Computed values

- monoclinic ZrO<sub>2</sub>, complex formed by fluorine substituting for oxygen and nitrogen substituting for oxygen, charge +1, spin 1/2, on the O site with 3 Zr at a mean 2.09 Å and the O site with 3 Zr at a mean 2.09 Å, about C1 symmetry, nucleus: Zr with 5 O at 2.05 to 2.22 Å, 1 N at 2.13 Å and 1 F at 2.35 Å, 2.13 Å from the atom with the most spin: HSE06 (remark: this charge is never the stable one; the sign means little, as η is near 1) quadrupolar coupling constant of ⁹¹Zr -41.2 MHz, η<sub>Q</sub> 0.95
- HfZrO<sub>4</sub> (Pc, monoclinic), complex formed by carbon substituting for oxygen and silicon substituting for hafnium, polar orthorhombic phase, Hf and Zr in alternate (001) planes, charge -1, spin 1/2, on the O site with 2 Hf and 2 Zr at a mean 2.19 Å, about C1 symmetry, nucleus: Zr with 6 O at 2.04 to 2.28 Å and 1 C at 2.33 Å, 2.33 Å from the atom with the most spin: r2SCAN on HSE06 geometries (remark: this charge is never the stable one) quadrupolar coupling constant of ⁹¹Zr -18.1 MHz, atomic spin population (Voronoi partitioning) 0.054 electrons